An O atom (bonded to 4 Zn; 3.05 Å from the defect) at an O vacancy (charge 0; the missing O was bonded to 4 Zn; nearest metals Zn at 1.6 Å, Zn at 1.7 Å, Zn at 1.7 Å, Zn at 1.9 Å and Zn at 3.7 Å) in Ga-Zn-O in the amorphous phase (Ga:Zn at. ratio 1:5) was studied in r²SCAN (remark: not checked against measurements; a learned potential made the glass; with the core hole its sign may differ), where its initial-state O 1s core-level binding energy shift relative to the O average in the defect-free film equals -0.07 eV and its initial-state chemical shift of the O 1s XPS binding energy from the same atom's defect-free value equals 0.10 eV.